Calculated properties

Sn4GeSi7 (Cm) (-2% uniaxial strain along [010]) was studied in PBEsol, where its volume equals 24 Å³ per atom.